DFT results

InGaZnO4 in a low-density amorphous state at 5.24 g/cm³, Zn atom (bonded to 4 O; to 5 O without the defect; 2.43 Å from the defect) at an O vacancy (charge 0; the missing O was bonded to 1 In, 1 Ga and 2 Zn; nearest metals Ga at 1.5 Å, In at 1.9 Å, Zn at 2.4 Å, Zn at 2.5 Å and Zn at 3.6 Å) | LAK on r2SCAN geometries (remark: such values missed their lab check; a learned potential made the glass) | ⁶⁷Zn quadrupolar coupling constant C_Q: -20.3 MHz